| crystal | symmetry | case | theory | remark | result |
|---|---|---|---|---|---|
| rhombohedral SnCd3SSe3 | R3m | - | LAK | - | density of electronic states g(E) within roughly 0.2 eV on either side of the Fermi level 0.079 states/eV per atom |
| TiPdZnIn | F-43m | - | PBEsol | without LO-TO splitting | top zone-centre optical mode 197 cm⁻¹ |
| rhombohedral Sc2In2AlN5 | R-3m | at 3 GPa | PET-OMat-S+D3(BJ) (machine-learned potential) | - | volume 11.1 A^3/atom |
| tetragonal SrAlSi | P4/nmm | - | r2SCAN | - | formation enthalpy -0.32 eV/atom |
| tetragonal LaHgAsO | P4/nmm | - | DD-RSH-CAM | - | theoretical min. direct gap 0.981 eV |
| cubic Au4In7Pd | P-43m | - | r2SCAN | - | volume 22.9 A^3/atom |
| orthorhombic V5Si | Cmmm | - | r2SCAN+rVV10 | - | density of electronic states g(E) within roughly 0.2 eV on either side of the Fermi level 0.836 states/eV per atom |
| tetragonal RbLiSe | P4/nmm | - | GW (G0W0 from PBE) | - | theoretical band-gap energy 3.99 eV |
| trigonal BaSi2 | P-3m1 | - | HSE06 | - | density of electronic states g(E) within roughly 0.2 eV on either side of the Fermi level 0.250 states/eV per atom; mean Fermi velocity ⟨v_F⟩ 6.819 10⁵ m/s |
| trigonal CdHg3Zn4S8 | P3m1 | - | Stillinger-Weber (force field) | - | bulk modulus K 84 GPa |
| monoclinic NiTi | P21/m | under +3.6% shear between [100] and [010] | r2SCAN | - | softest optical mode frequency at q = 0 (negative if unstable) 155.0 cm⁻¹ |
| CaSrMgMoO6 | F-43m | - | r2SCAN+D3(BJ) | - | formation enthalpy -2.89 eV/atom |
| Cd4BrCl7 | Pm | - | HSE06+D3(BJ) | - | theoretical band-gap energy 4.44 eV |
| orthorhombic ZrO2 | Pca21 | under biaxial strain of +1% in the (010) plane | rigid-ion Morse (force field) | - | strain energy 3.691 meV atom⁻¹; mean biaxial stress (tension positive) 5.075 GPa |
| tetragonal SiS2 | - | - | HSE12s | - | theoretical band-gap energy 4.28 eV |
| monoclinic Ga2BNP2 | Cm | - | LDA | - | formation enthalpy -0.43 eV/atom |